Computed values

According to HSE06-D3(BJ)//r²SCAN+rVV10, the reaction Zr* + 4 F* + 2 CH3COOH(g) → Zr vacancy + ZrF2(CH3COO)2(g) + 2 HF(g) at a top Zr atom (originally bonded to 6 F; already out on the surface, 6.4 Å from its lattice site) on surface-fluorinated monoclinic ZrO2(-111) (F coverage: 18.0 atoms/nm²) (reconstructed surface, 1.33 nm² cell) (remark: r2SCAN+rVV10 missed its lab check on which materials etch; the surface has many rebuilt forms, and lower ones may exist; the surface is metastable, as it has a lower form) has a net reaction energy per atom removed of 2.67 eV.
At the r²SCAN+rVV10 level, the reaction Ni* + 2 HCOOH(g) → Ni(HCOO)2(g) + H2(g) at the added Ni atom (originally bonded to 3 Ni) on adatom on Ni(111) (1.30 nm² surface cell) (remark: not checked against measurements; another spin state is close in energy) shows a net reaction energy per atom removed of 0.12 eV.
At the r²SCAN+rVV10 level, the etch reaction LaCl3(s) + HBr(g) → LaCl2Br(g) + HCl(g) of LaCl3 bulk phase (P63/m) shows a net reaction energy per atom removed of 3.43 eV.
According to HSE06-D3(BJ)//r²SCAN+rVV10, the etch reaction PdCl2(s) + THF(g) → PdCl2(THF)(g) of PdCl2 bulk phase (Pnnm) (remark: only r2SCAN+rVV10 has a lab check's verdict) has a net reaction energy per atom removed of 1.82 eV.